gaseous cyclo[C(CH2CH3)(SiI3)CHCHCHCH] | PBE0-D3(BJ) | electric dipole moment 2.11 D | HOMO level -6.77 eV | calculated HOMO-LUMO gap 4.76 eV | zero-point vibrational energy 377.2 kJ mol⁻¹ | absolute entropy at 298 K and standard pressure 512 J/(mol K)
α-cristobalite SiO2(101) with 4.9 single silanols per nm², band of the bend of OH bonded to Hf and Si (the lower in wavenumber of 2 such; one mode per cell) at the reacting site before the step Hf-O-H* + HfCl4 → Hf-O-HfCl3* + HCl (earlier: HfCl4 binds at O-H and loses Cl as HCl, then H2O replaces the grafted group's Cl with OH, releasing HCl (three times)), 1.6 nm² cell | GGA-PBEsol (remark: not checked against measurements; less sure, as it couples to atoms that were held) | IR intensity per cell with the field normal to the surface 21 km/mol